1. face-centered cubic Cd, (001)-oriented surface, film 13.5 angstroms in thickness: PBE+D3(BJ)+SOC workfunction 4.18 eV [measured: Cd (hcp, P63/mmc): work function = 4.2 eV]
2. Zr2CN [P4/mmm], (110)-oriented surface, film 6.9 angstroms in thickness: r2SCAN+SOC workfunction 2.76 eV
3. Al2Cu [P2/m], (001)-oriented surface, film 13.2 angstroms in thickness: DFT (r2SCAN) workfunction 4.19 eV
4. Nb2CSb MAX phase [P63/mmc], (11-20) surface, 5.0 Å film: DFT (PBEsol) workfunction 4.08 eV